First-principles data

| crystal | symmetry | system | method | remark | Seebeck coefficient at 600 K and a carrier concentration of 1e+18 cm⁻³ [μV K⁻¹] | Seebeck coefficient at 600 K and a carrier concentration of 1e+19 cm⁻³ [μV K⁻¹] | Seebeck coefficient at 600 K and a carrier concentration of 1e+20 cm⁻³ [μV K⁻¹] | Seebeck coefficient at 600 K and a carrier concentration of 1e+21 cm⁻³ [μV K⁻¹] |
|---|---|---|---|---|---|---|---|---|
| ordered Ba0.5Sr0.5As | P-62m, #189 | holes | r2SCAN + SOC | The undoped crystal's own electrons and holes change the coefficient by 10 μV/K or more up to 10¹⁸ per cm³ at 600 K and up to 10¹⁹ at 900 K, and the second set's often at heavier doping and lower temperature too. Those values, of which some even have their sign reversed, hang on the gap, and on giving electrons and holes the same relaxation time. r2SCAN usually makes a gap too narrow. HSE06 gives these bands a gap of 0.82 eV | 266 | 363 | 189 | 70 |